Ca2AuO2I (R-3m, rhombohedral), -0.75% biaxial strain in the (10-10) plane
functional: DFT-PBEsol
calculated energy band gap: 1.95 eV

CSe2 (Cmce)
functional: HSE06+D3
calculated energy band gap: 3.24 eV

Li3NbS2Se2 (Cmm2, orthorhombic)
functional: DFT-HSE06
calculated energy band gap: 3.44 eV

ordered Ga0.5Al0.5Se0.875S0.125 (P3m1, trigonal)
functional: HSE06+D3
calculated energy band gap: 1.94 eV

Ag2PdHg2Cl8 (C2/m, monoclinic)
functional: DD-r²SCANH
calculated energy band gap: 3.19 eV

Ta2Ru7Co (P3m1)
functional: DFT-HSE06
calculated energy band gap: 0.00 eV

SrAl2As2 (R-3m)
functional: WC
remark: doubtful: the gap is so narrow that the bands may be crossed or inverted
calculated energy band gap: 0.06 eV

LaFeCuAl5 (Imm2, orthorhombic)
functional: BLYP
calculated energy band gap: 0.00 eV

VPdCoNi (Pmmm)
functional: HISS
calculated energy band gap: 0.00 eV

Rb2InBiBr6 (Fm-3m, cubic)
functional: LAK
calculated energy band gap: 1.14 eV

LN-type ZnTiO3, +3.6% uniaxial strain along [0001]
functional: revTPSS
calculated energy band gap: 3.08 eV
lab value: unstrained ZnTiO3 (R-3): band gap = 3.1 eV

Cr2Ni2AgAu3 (Fmmm), on the lattice of Cr2Pd2AgAu3
functional: PBEsol+DMFT
calculated energy band gap: 0.00 eV